(100)-oriented tetragonal intermetallic BaMgAg surface (space group P4/nmm, no. 129), 9.4 Å slab by HSE12s (remark: doubtful: it includes the strain energy of another functional's geometry) → surface energy 0.48 J/m²
(100)-oriented tetragonal intermetallic Ba2Au5Ga surface (space group I4mm, no. 107), 9.8 Å slab by HSE12 (remark: doubtful: it includes the strain energy of another functional's geometry) → surface energy 0.63 J/m²
(100)-oriented tetragonal intermetallic MgYSc surface (space group P4/nmm, no. 129), 6.7 Å slab by SevenNet-l3i5 (machine-learned potential) → surface energy 0.74 J/m²
PdCo2Ge2 (space group P4/mbm), (100) surface, 10.2 Å film by DFT (LDA) (remark: doubtful: it includes the strain energy of another functional's geometry) → surface energy 2.45 J/m²